{"compound": "titanium chromium germanide (TiCrGe)", "space_group": "P-62m, No. 189", "method": "DFT (PBEsol)", "ρ_calc [g/cc]": 6.80, "formation energy with respect to competing phases [meV per atom]": 73, "total density of states (TDOS) at EF [per eV per atom]": 0.86}
{"compound": "titanium gold phosphide (TiAuP)", "space_group": "C2/m, No. 12", "method": "r²SCAN+rVV10", "volume per atom [A^3/atom]": 16.3}
{"compound": "ZrTi2C3", "space_group": "P-3m1", "method": "PBEsol+DMFT at 600 K with a fixed double counting, paramagnetic", "PM-state E_gap (DMFT) [eV]": 0.0, "DMFT mass enhancement 1/Z": 1.03, "electronic specific heat coefficient γ per formula unit from dynamical mean-field theory [mJ/(mol K²)]": 2.2, "DMFT instantaneous local magnetic moment [μB]": 1.48, "DMFT local moment m_loc on long timescales [μB]": 0.03}
{"compound": "rhombohedral divanadium trisulfate", "method": "r²SCAN+U", "G [GPa]": 36, "Young modulus [GPa]": 88}
{"compound": "intermetallic MnBe4Al", "space_group": "P6_3mc, No. 186", "method": "r2SCAN meta-GGA", "magnetization M [μB/atom]": 0.00}
{"compound": "Li3Ga3Ge2Si", "space_group": "P-4m2, No. 115", "method": "r2SCAN meta-GGA", "G [GPa]": 53.4, "Young modulus [GPa]": 124}
{"compound": "samarium copper oxide (SmCuO3)", "space_group": "Pnma, No. 62", "method": "r²SCAN+U", "volume per atom [A^3/atom]": 11.9}
{"compound": "Fe2O3", "space_group": "Imma", "method": "r²SCAN+U", "heat of formation [eV atom⁻¹]": -1.67, "experimental value": "Fe2O3 (α, R-3c): formation enthalpy -824.2 kJ/mol (298 K)"}
{"compound": "Ti4FeCoPd3Sn4", "space_group": "P4_2mc, No. 105", "method": "r2SCAN meta-GGA", "remark": "the magnetic order is undecided", "maximum atomic magnetic moment μ_max [μB]": 2.24, "volume magnetization μ0M [T]": 0.12, "absolute value of the spin polarization at EF [%]": 46, "energy advantage of parallel spin alignment over the best alternative arrangement [meV per magnetic atom]": 0.0}
{"compound": "strontium ruthenium sulfide (SrRu2S5)", "space_group": "I4/mcm, No. 140", "method": "r2SCAN meta-GGA", "heat of formation [eV atom⁻¹]": -0.73}
{"compound": "calcium mercury fluoride (CaHg2F6)", "space_group": "P-31m, No. 162", "method": "r2SCAN meta-GGA", "heat of formation [eV atom⁻¹]": -2.41}
{"compound": "manganese arsenide (Mn7As3)", "space_group": "P4, No. 75", "method": "r²SCAN+rVV10", "ρ_calc [g/cc]": 6.67, "formation energy with respect to competing phases [meV per atom]": 44, "cohesion energy [eV atom⁻¹]": 3.64, "total density of states (TDOS) at EF [per eV per atom]": 0.45}